formula  case  functional  remark  shortest cell edge in the pseudocubic setting [Å]  intermediate pseudocubic lattice parameter [Å]  maximum pseudocubic lattice parameter [Å]
monoclinic (P21/c) Hf0.5Zr0.5O2 with Mn on 9.38% of the cation sites and compensating vacancies on 4.69% of the O sites  stress-free, one quasi-random Zr15Hf14Mn3O61 cell  DFT-PBEsol  not checked against measurements  5.131  5.150  5.292
ZrO2:Ca,W (6.25 and 6.25 cat%, respectively) in the monoclinic P21/c phase  cell and ions relaxed to zero stress, single Zr28Ca2W2O64 SQS cell  DFT (LDA)  not checked against measurements  5.087  5.186  5.228
t-Hf0.5Zr0.5O2:Al (P42/nmc) with 6.25% Al on the cation sublattice and 1.56% charge-compensating V_O on the O sublattice  Hf15Zr15Al2O63 SQS supercell, one configuration, matched to the polar phase's (111) plane at -3% biaxial strain, own lowest-energy orientation  DFT (r2SCAN)  not checked against measurements; the tetragonal cell is distorted, and is tetragonal only on average  5.073  5.087  5.295
tetragonal P42/nmc phase of HfO2 with La (12.5% of cation sites) and Ti (6.25% of cation sites), charge-balanced by vacancies on 3.12% of the O sublattice  cell and ions relaxed to zero stress, single Hf26La4Ti2O62 SQS cell  DFT (LDA)  not checked against measurements; the tetragonal cell is distorted, and is tetragonal only on average  5.072  5.095  5.121